GaAl4P5 (I-4), -0.8% biaxial strain in the (001) plane
functional: DD-RSH-CAM
theoretical bandgap energy: 2.3 eV

ordered GaAs₀.₂₅Sb₀.₇₅ (Amm2, orthorhombic)
functional: r²SCAN
theoretical bandgap energy: 0.0 eV
experiment: GaAs0.25Sb0.75 (alloy, F-43m): band gap = 0.68 eV (polycrystal, 300 K, optical)

Nb7Mo (I4/mmm)
functional: HSE
theoretical bandgap energy: 0.0 eV

ZnSnSSe (P2/m)
functional: LDA
theoretical bandgap energy: 0.0 eV

Cs₂TlInCl₄ (P2/m, monoclinic)
functional: LDA
theoretical bandgap energy: 2.4 eV

AgCuSc₂S₄ (I-42m, tetragonal)
functional: HISS
theoretical bandgap energy: 2.9 eV

PdSi (P4/nmm)
functional: r2SCAN+SOC
theoretical bandgap energy: 0.0 eV
experiment: PdSi (B31, Pnma): band gap = 0 eV (a metal, no gap)

MgVGe (P4/nmm), at 2 GPa
functional: GGA-PBEsol
theoretical bandgap energy: 0.0 eV

Ba₂InO₃Br (P4/nmm, tetragonal), +1% biaxial strain in the (001) plane
functional: r²SCAN
theoretical bandgap energy: 2.5 eV

Zr6Ga2FeN3 (C2/m)
functional: HSEsol
theoretical bandgap energy: 0.0 eV

MgCaO2 (R3m), at 4 GPa
functional: CAM-B3LYP
theoretical bandgap energy: 8.0 eV

HgHBr (P1, triclinic)
functional: GGA-PBEsol
theoretical bandgap energy: 1.8 eV